formula	symmetry	functional	result
N2Se2Sn	C2/m	r2SCAN+rVV10	K/μ 1.55; vl 2.81 km s⁻¹; shear-wave speed cs 1.66 km s⁻¹; mean sound velocity vm 1.83 km s⁻¹; Debye characteristic temperature 188 K; minimum phonon thermal conductivity 0.40 W/m·K
Pt2InSe3	P-3m1	DFT-r2SCAN	Bader partial charge averaged over Pt sites -0.10 e; Bader partial charge averaged over In sites 0.81 e; Bader partial charge averaged over Se sites -0.20 e
Rb2CaPbCl6	P21/c	r2SCAN+rVV10	hole effective mass at 15° from [10−1] 2.7 m_0; m* of holes at 21° from the normal to (001) 2.9 m_0; hole effective mass along the b axis 3.5 m_0
AlCoV	Cmcm	DFT-r2SCAN	resistivity × MFP, worst axis 56.4 ×10⁻¹⁶ Ω m²
Sr3Ag2Ga4	C2/m	DFT-r2SCAN	ħω_p (intraband, unscreened) 3.73 eV; minimum unscreened plasma energy over polarizations 2.75 eV; lowest bulk plasmon energy 11.46 eV; plasmonic quality factor −ε1/ε2 at 633 nm 0.81; total solar absorptance of an opaque surface 37 %; daylight transmission at 10 nm thickness 39 %
CoO4V	C2/m	r2SCAN with spin–orbit coupling	valence-band spin splitting 0.00 meV; linear-in-k valence-band spin-splitting parameter 0.00 eV Å; energy separation of the spin-split conduction bands 0.00 meV; spin-splitting coefficient α for conduction electrons 0.00 eV Å
AlPd3Sr2Zn4	P-4m2	DFT-r2SCAN	formation energy per atom -0.50 eV per atom
AsNaO5V	P2_1/c	r2SCAN+U	volume per atom 11.8 A^3/atom
Bi2Pd5Sr	Immm	DFT-r2SCAN	Vzz at the Sr nucleus 4.63 ×10²¹ V/m²; Sr quadrupolar asymmetry parameter ηQ 0.07; magnitude of the Sr quadrupole coupling constant 34.1 MHz; highest-frequency Sr NQR line 5.69 MHz; Vzz at the Bi nucleus -38.9 ×10²¹ V/m²; Bi quadrupolar asymmetry parameter ηQ 0.90
Mn2NbTi	Fm-3m	DFT-r2SCAN	absorption cross section per particle volume (C_abs/V) for a small sphere immersed in water, 400 to 700 nm 7.1 μm²/μm³; absorption cross section per particle volume (C_abs/V) for a small sphere immersed in water, 700 to 1350 nm 5.0 μm²/μm³
Ag2SiTe3	P2_1/c	r2SCAN+rVV10 shifted to the HSE06 gap	n(0) 3.12; high-frequency dielectric constant 9.74; index of refraction at 589 nm 3.78; birefringence in the long-wavelength limit 0.076; Δn at 589 nm 0.270; direct optical absorption onset E_onset at 1 μm⁻¹ 1.40 eV
KGaSn2F8	P-1	DFT-r2SCAN	Ga–F nearest-neighbor distance 1.86 Å; Sn–F nearest-neighbor distance 2.13 Å; K–F nearest-neighbor distance 2.70 Å
praseodymium disilicide	I4_1/amd	DFT-r2SCAN	Bader partial charge averaged over Pr sites 1.44 e; Bader partial charge averaged over Si sites -0.72 e
lutetium carbodiimide	R-3c	DFT-r2SCAN	rate of change of the band gap with pressure -5.9 meV/GPa; theoretical bandgap volume deformation potential αV 0.41 eV; theoretical logarithmic volume derivative of the minimum direct bandgap 0.76 eV; bulk modulus under hydrostatic loading 69.7 GPa
C12H12CuN2O8	P-1	r2SCAN+rVV10	n-type DOS effective mass 17 m_0; effective density of states in the conduction band at 300 K 1.7e+21 cm^-3; CB1–CB2 separation within the CBM spin channel 0.68 eV; energy distance to the bottom of the conduction band of opposite spin 0.67 eV; valence-band density-of-states effective mass 14 m_0; effective density of states at the valence band edge at 300 K 1.4e+21 cm^-3
Bi3Sc10Sn3	P-62m	DFT-r2SCAN	Sc–Sn nearest-neighbor distance 2.90 Å; Sc–Bi nearest-neighbor distance 2.92 Å; closest Sc–Sc contact distance 2.95 Å